Simulation summary

trigonal ReAu5Bi3Sb3As6 in P-3, no. 147, (20-21) surface; r2SCAN; workfunction: 4.54 eV
hexagonal MgCo3B2 in P6/mmm, no. 191, (20-21) surface, without spin polarization; r2SCAN; workfunction: 4.52 eV
orthorhombic TiTa2C3 in Immm, no. 71, (010) surface; r2SCAN; workfunction: 3.52 eV
tetragonal Sc5Ti2Al13 in P4/mmm, no. 123, (115) surface; r2SCAN; workfunction: 4.14 eV
monoclinic K3Cu2Au11 in P21/m, no. 11, (001) surface; PBEsol; workfunction: 1.50 eV
monoclinic Sc6Ir2O in P21/c, no. 14, (110) surface; r2SCAN; workfunction: 3.18 eV
LiTaGa2 in P4/mmm, (111) surface; PBEsol; workfunction: 4.23 eV
tetragonal RePt8 in I4/mmm, no. 139, (301) surface; r2SCAN; workfunction: 5.62 eV
BaHf2N3 in P-3m1, (0001) surface; PBEsol; workfunction: 2.67 eV
cubic Ni2ZnGe3 in Pn-3m, no. 224, (211) surface, without spin polarization; r2SCAN; workfunction: 4.70 eV
NiAs-type titanium arsenide, (10-11) surface; r2SCAN; workfunction: 3.18 eV
LiRhAl2 in Cmme, (110) surface; r2SCAN; workfunction: 3.34 eV
trigonal CsScPt3 in P-3m1, no. 164, (0001) surface; r²SCAN+rVV10; workfunction: 1.84 eV
tetragonal CaCoNiSi2 in I-4m2, no. 119, (001) surface; r2SCAN; workfunction: 2.48 eV
orthorhombic PdPtCdSn in Cmcm, no. 63, (010) surface; PBEsol; workfunction: 4.67 eV
monoclinic YHf2ZrN4 in P21/m, no. 11, (001) surface; r2SCAN; workfunction: 1.70 eV